Simulation summary

formula & symmetry & functional & signed distance to the hull of all other phases (positive above) [meV/atom] \\
\hline
Sn$_4$AlInNa$_2$ & P2$_1$ & r2SCAN+rVV10 & 4 \\